Cl7Cs3Mg2 (I4/mmm) by r2SCAN → shear modulus 11 GPa, Young's modulus 29 GPa
copper molybdate-III (P-1) by r2SCAN+U → shear modulus 54 GPa, Young's modulus 139 GPa
orthorhombic erbium manganite by r2SCAN → shear modulus 82 GPa, Young's modulus 214 GPa
Cu3Ta (P4/mmm) by r2SCAN → shear modulus 48 GPa, Young's modulus 133 GPa
Ca2F2O2 (Cmce) by r2SCAN → shear modulus 33 GPa, Young's modulus 89 GPa
Mg5SSe4 (I-4) by r2SCAN → shear modulus 18 GPa, Young's modulus 49 GPa
C4TaZr3 (Pm-3m) by r2SCAN → shear modulus 197 GPa, Young's modulus 470 GPa
delafossite silver indium oxide (R-3m) by r2SCAN → shear modulus 32 GPa, Young's modulus 88 GPa
Co4GaY4 (C2/m) by r2SCAN → shear modulus 28 GPa, Young's modulus 76 GPa
Mn7GeN2 (P4/mmm) by r2SCAN → shear modulus 65 GPa, Young's modulus 163 GPa
As2CaO6 (P-31m) by r2SCAN → shear modulus 73 GPa, Young's modulus 185 GPa
As2Ba2Se5 (P21) by r2SCAN+rVV10 → shear modulus 16 GPa, Young's modulus 41 GPa
ZrMnSi2 (Immm) by r2SCAN → shear modulus 111 GPa, Young's modulus 261 GPa
Ca2CoGe4Ru3 (P-4m2) by r2SCAN → shear modulus 55 GPa, Young's modulus 140 GPa
alpha-Fe2O3 (R-3c) by r2SCAN+U → shear modulus 93 GPa, Young's modulus 243 GPa; vs experimental value: shear modulus 95.2 GPa (hematite), Young's modulus 200 GPa (hematite, approximate)
TmGaAl (P-62m), no spin by r2SCAN → shear modulus 48 GPa, Young's modulus 121 GPa